formula & space group & case & theory & result \\
\hline
SnSi4C2Ge3 & Cm & - & r²SCAN & a 12.22 angstrom; b 3.660 angstrom; lattice parameter c 9.004 angstrom \\
indium gallium nitride (In2Ga3N5) & R3m & oxygen atom occupying a nitrogen lattice site (O_N) (site 2 of 5), with 20% oxygen & GGA-PBEsol & a 3.288 angstrom; lattice parameter c 42.05 angstrom; mean distance between the dopant and its 4 nearest neighbours 2.150 angstrom; relative variation of the volume per atom 1.073 % \\